Q: What does r2SCAN+rVV10 give for antipolar o-Hf₀.₇₅Zr₀.₂₅O₂ (Pbca) with uncompensated V_O on 6.25% of O sites (stress-free, one quasi-random Hf24Zr8O60 cell)?
A: The average volume per cation is 32.83 Å³.

Task: estimate the r2SCAN+rVV10 result for N,F-codoped polar orthorhombic ZrO₂ (Pca2_1) with N on 3.12% and F on 3.12% of the anion sites (stress-free, Zr32O60N2F2 cell, uniform polarization reversal through the tetragonal structure).
Answer: V‡ per cation site 34.06 Å³ and calculated electronic band gap (at the transition state) 4.23 eV

Q: What does r2SCAN+rVV10 give for polar orthorhombic (Pca21) HfO2 with Al on 3.12% of the cation sites and P on 3.12% of the cation sites (stress-free, one quasi-random Hf30AlPO64 cell, uniform polarization reversal through the tetragonal structure) (remark: a more distorted form of the stress-free polar phase is lower; the tetragonal structure is distorted)?
A: The V‡ per cation site is 33.18 Å³ and the calculated electronic band gap (at the transition state) is 4.35 eV.

Task: estimate the r2SCAN+rVV10 result for antipolar orthorhombic (Pbca) ZrO₂ co-doped with 6.25 cat.% Sr and 6.25 cat.% W (stress-free, one quasi-random Zr28Sr2W2O64 cell).
Answer: average volume per cation 34.06 Å³